Computed values

We ran DD-PBE0 on HSE06 geometries on the Hf_Y defect in C-type yttrium oxide (charge 0, spin 1/2, on the Y site with 6 O at a mean 2.28 Å, about C1 symmetry, nucleus: O with 4 Y at 2.21 to 2.29 Å, 4.47 Å from the atom with the most spin) and found that its a_iso(¹⁷O) is -15.1 MHz, its A_dip(¹⁷O) (A∥ = A_iso + 2A_dip) is -3.65 MHz and its integrated spin magnetization in the atom's Voronoi volume is 0.067 electrons.

When the Tc_Zr defect in m-zirconia (charge +2, spin 1/2, about C1 symmetry, nucleus: O with 1 Tc at 1.99 Å and 3 Zr at 2.24 to 2.44 Å, 1.99 Å from the atom with the most spin) is calculated with DD-PBE0 on HSE06 geometries, the a_iso(¹⁷O) is -2.31 MHz, the A_dip(¹⁷O) (A∥ = A_iso + 2A_dip) is -9.89 MHz, the ¹⁷O quadrupole coupling constant is -5.36 MHz and the integrated spin magnetization in the atom's Voronoi volume is 0.043 electrons.